amorphous In-Ga-O with In:Ga = 1:2, O atom (bonded to 1 In and 2 Ga; to 1 In and 3 Ga without the defect; 2.82 Å from the defect) at interstitial H (charge -1; as a hydroxyl; nearest metals Ga at 2.4 Å, Ga at 2.5 Å, Ga at 2.8 Å, In at 2.9 Å and In at 3.2 Å); r²SCAN (remark: not checked against measurements; a learned potential made the glass; metals trap two of the electrons, and in HSE06 such forms are almost never as stable as charge +1; includes a lasting rearrangement of the glass; without the cell's charged background, about 0.2 eV higher per unit of positive charge; with the core hole its sign may differ); initial-state O 1s binding-energy shift (relative to its element's mean in the defect-free film) 0.14 eV; initial-state O 1s binding-energy shift (relative to the same atom without the defect) -0.11 eV
amorphous Ga-Zn-O with Ga:Zn = 1:2, O atom (bonded to 1 Ga and 3 Zn; 3.29 Å from the defect) at interstitial H (charge -1; as H on metal; nearest metals Zn at 1.7 Å, Zn at 1.8 Å, Zn at 2.7 Å, Zn at 3.0 Å and Zn at 3.3 Å); r²SCAN (remark: not checked against measurements; a learned potential made the glass; usually not the lowest form at this charge; includes a lasting rearrangement of the glass; without the cell's charged background, about 0.2 eV higher per unit of positive charge; with the core hole its sign may differ); initial-state O 1s binding-energy shift (relative to its element's mean in the defect-free film) -0.22 eV; initial-state O 1s binding-energy shift (relative to the same atom without the defect) 0.14 eV
InGaZnO$_{4}$ in a low-density amorphous state at 5.53 g/cm³, O atom (bonded to 2 In and 2 Ga; 2.74 Å from the defect) at an O vacancy with one H 3.2 Å away (charge -1; as H on metal; the missing O was bonded to 3 In and 1 Ga; the metals nearest to the vacant site are Zn at 1.4 Å, In at 1.8 Å, In at 2.3 Å, Ga at 3.0 Å and Ga at 3.5 Å); r²SCAN (remark: not checked against measurements; a learned potential made the glass; metals trap two of the electrons, and in HSE06 such forms are almost never as stable as charge +1; includes a lasting rearrangement of the glass; without the cell's charged background, about 0.2 eV higher per unit of positive charge; with the core hole its sign may differ); initial-state O 1s binding-energy shift (relative to its element's mean in the defect-free film) 0.57 eV; initial-state O 1s binding-energy shift (relative to the same atom without the defect) 0.21 eV
amorphous In-Zn-O with In:Zn = 1:1, O atom (bonded to 3 In; 2.56 Å from the defect) at interstitial H (charge -1; as a hydroxyl; nearest metals Zn at 2.5 Å, In at 2.6 Å, In at 2.8 Å, Zn at 2.8 Å and In at 3.5 Å); r²SCAN (remark: not checked against measurements; a learned potential made the glass; it may ionize in a larger cell; metals trap two of the electrons, and in HSE06 such forms are almost never as stable as charge +1; includes a lasting rearrangement of the glass; without the cell's charged background, about 0.2 eV higher per unit of positive charge; with the core hole its sign may differ); initial-state O 1s binding-energy shift (relative to its element's mean in the defect-free film) -0.01 eV; initial-state O 1s binding-energy shift (relative to the same atom without the defect) 0.22 eV
a-In–Ga–Zn–O with cation ratio In:Ga:Zn = 2:1:3, O atom (bonded to 4 Zn; 3.61 Å from the defect) at an O vacancy (charge +2; the missing O was bonded to 2 Ga and 1 Zn; nearest metals Ga at 1.4 Å, Zn at 2.2 Å, Ga at 2.5 Å, Zn at 2.7 Å and Zn at 2.8 Å); r²SCAN (remark: not checked against measurements; a learned potential made the glass; includes a lasting rearrangement of the glass; without the cell's charged background, about 0.2 eV higher per unit of positive charge; with the core hole its sign may differ); initial-state O 1s binding-energy shift (relative to its element's mean in the defect-free film) -0.07 eV; initial-state O 1s binding-energy shift (relative to the same atom without the defect) 0.24 eV
a-In–Ga–Zn–O with cation ratio In:Ga:Zn = 10:1:1, O atom (bonded to 2 In and 1 Ga; 2.70 Å from the defect) at interstitial H (charge -1; as a hydroxyl; nearest metals In at 2.5 Å, In at 2.6 Å, In at 2.7 Å, In at 2.7 Å and In at 3.0 Å); r²SCAN (remark: not checked against measurements; a learned potential made the glass; it may ionize in a larger cell; metals trap two of the electrons, and in HSE06 such forms are almost never as stable as charge +1; includes a lasting rearrangement of the glass; without the cell's charged background, about 0.2 eV higher per unit of positive charge; with the core hole its sign may differ); initial-state O 1s binding-energy shift (relative to its element's mean in the defect-free film) -0.22 eV; initial-state O 1s binding-energy shift (relative to the same atom without the defect) 0.46 eV
a-In–Ga–Zn–O with cation ratio In:Ga:Zn = 4:1:1, O atom (bonded to 2 In and 1 Ga; to 3 In without the defect; 3.83 Å from the defect) at interstitial H (charge +1; as a hydroxyl; nearest metals Ga at 2.6 Å, In at 2.6 Å, In at 2.8 Å, In at 3.0 Å and In at 3.3 Å); r²SCAN (remark: not checked against measurements; a learned potential made the glass; the structure isn't a minimum in HSE06; includes a lasting rearrangement of the glass; without the cell's charged background, about 0.2 eV higher per unit of positive charge; with the core hole its sign may differ); initial-state O 1s binding-energy shift (relative to its element's mean in the defect-free film) -0.25 eV; initial-state O 1s binding-energy shift (relative to the same atom without the defect) 0.28 eV
amorphous In-Ga-Zn oxide (In:Ga:Zn = 2:1:1), O atom (bonded to 4 In; 3.39 Å from the defect) at an O vacancy holding one H (charge +1; as H on metal; the missing O was bonded to 1 In, 2 Ga and 1 Zn; nearest metals Ga at 1.8 Å, Zn at 1.8 Å, In at 2.2 Å, Ga at 2.9 Å and In at 3.7 Å); r²SCAN (remark: not checked against measurements; a learned potential made the glass; without the cell's charged background, about 0.2 eV higher per unit of positive charge; with the core hole its sign may differ); initial-state O 1s binding-energy shift (relative to its element's mean in the defect-free film) 0.10 eV; initial-state O 1s binding-energy shift (relative to the same atom without the defect) 0.12 eV